Task: estimate the r2SCAN molecular dynamics result for the recoil ejection of H from the surface of Si(100)(2×1) with H–Si–Si–H dimers after taking up 3.4 × 10¹⁴ HF/cm² (H atom 1.92 Å below the topmost atom, with 1 H-Si bond to the surface, 3.707 eV recoil along the outward surface normal, 1.18 nm² cell, 0 K, single trajectory).
Answer: attractive force drawing H back to the surface after 2.14 fs 2.95 eV/Å, attractive force drawing H back to the surface after 4.95 fs 2.43 eV/Å, attractive force drawing H back to the surface after 9.2 fs 0.79 eV/Å, attractive force drawing H back to the surface after 15.29 fs 0.31 eV/Å and attractive force drawing H back to the surface after 23.26 fs 0.12 eV/Å

Q: What does r2SCAN molecular dynamics give for the recoil ejection of H from the surface of β-Si3N4(0001) surface with 6.0 OH/nm² and 6.0 NH/nm² (H atom 0.69 Å below the topmost atom, with 1 H-N bond to the surface, 5.403 eV recoil along the outward surface normal, 1.50 nm² cell, 0 K, single trajectory)?
A: The attractive force drawing H back to the surface after 1.77 fs is 4.75 eV/Å, the attractive force drawing H back to the surface after 4.14 fs is 4.06 eV/Å, the attractive force drawing H back to the surface after 8.88 fs is 0.75 eV/Å, the attractive force drawing H back to the surface after 15.84 fs is -0.08 eV/Å, the attractive force drawing H back to the surface after 24.07 fs is -0.01 eV/Å and the attractive force drawing H back to the surface after 31.26 fs is 0.01 eV/Å.

Q: What does r2SCAN molecular dynamics give for the recoil ejection of H from the surface of Si0.5Ge0.5(100)-(2×1), with one H on each dimer atom, then modified (added O: 19.6 per nm²) (kick along the outward normal to the H atom, which has 1 H-O bond to the surface and lies 0.63 Å below the highest atom, 1.22 nm² cell at 0 K, one trajectory after a recoil of 5.672 eV)?
A: The attractive force drawing H back to the surface after 1.78 fs is 6.00 eV/Å, the attractive force drawing H back to the surface after 4.49 fs is 2.36 eV/Å, the attractive force drawing H back to the surface after 9.72 fs is 0.48 eV/Å and the attractive force drawing H back to the surface after 16.61 fs is 0.09 eV/Å.